First-principles data

| Compound | Space group | System | Method | Remark | Result |
|---|---|---|---|---|---|
| SnSi7C8 | Pm | - | r2SCAN | - | hole mass (harmonic mean over directions) 0.647 m_e |
| B2 AlPd | Pm-3m, no. 221 | ε_[110] = +1.6%, uniaxial | MEAM (force field) | - | lowest optical phonon at the zone centre (negative if imaginary) 249.4 cm⁻¹ |
| Ba2Zr2N3F3 | P-4m2, no. 115 | - | PBEsol | - | mean electron effective mass 0.50 electron masses |
| LuTiSO6 | P312, no. 149 | - | MACE-MPA-0 (machine-learned potential) | without LO-TO splitting | highest zone-center phonon frequency 674 cm⁻¹ |
| Sn4SeTe3 | R-3m, no. 166 | - | LDA | - | formation energy -0.31 eV per atom |
| NbIr3 | Pm-3m | at 7.5 GPa | PBE | - | density of states within about 0.2 eV of the Fermi level 0.388 states/eV per atom; mean Fermi velocity 6.138 10⁵ m/s |
| In2AsSb | R-3m | +1% biaxial strain in the (10-10) plane | PBE | - | density of states within about 0.2 eV of the Fermi level 0.546 states/eV per atom; energy relative to the unstrained cell 1.253 meV/atom; mean in-plane stress, positive in tension 0.733 GPa |
| TaTi2C2Si | P-6m2, no. 187 | ε_[11-20] = +1.6%, uniaxial | PBEsol | - | density of states within about 0.4 eV of the Fermi level 0.359 states/eV per atom |